Computed values

formula, symmetry, expt., functional, result
tetragonal indium tin telluride (In4SnTe4), #82, -, r2SCAN+rVV10, density 5.60 g/cm³; energy above competing phases 29 meV/atom; cohesive energy 3.04 eV/atom
cubic intermetallic ScZr3Ru4, #229, -, r2SCAN meta-GGA, density 8.78 g/cm³; energy above competing phases 0 meV/atom; states at Fermi level 0.26 per eV per atom
trigonal SnICl, #156, -, r2SCAN meta-GGA, density 4.21 g/cm³; energy above competing phases 52 meV/atom; cohesive energy 2.73 eV/atom
rhombohedral aluminum oxyhydroxide, #160, "AlO(OH) (diaspore, α, Pnma): density = 3400 kg/m³ (298 K)", r2SCAN meta-GGA, density 3.16 g/cm³; energy above competing phases 22 meV/atom; cohesive energy 5.38 eV/atom
tetragonal barium ruthenium germanide (BaRu2Ge2), #139, -, GGA-PBEsol, density 7.93 g/cm³; energy above competing phases 10 meV/atom; states at Fermi level 0.39 per eV per atom
Rb2HfTaON3, Pbca, -, r2SCAN meta-GGA, density 6.13 g/cm³; energy above competing phases 47 meV/atom; cohesive energy 5.70 eV/atom
MgHf9Ga2Sb4, I-42m, -, r2SCAN+rVV10, density 11.56 g/cm³; energy above competing phases 44 meV/atom; cohesive energy 5.55 eV/atom; states at Fermi level 0.49 per eV per atom
rhombohedral lithium hafnium nitride (Li2Hf3N4), #166, -, r2SCAN meta-GGA, density 10.51 g/cm³; energy above competing phases 40 meV/atom; cohesive energy 6.18 eV/atom; states at Fermi level 0.21 per eV per atom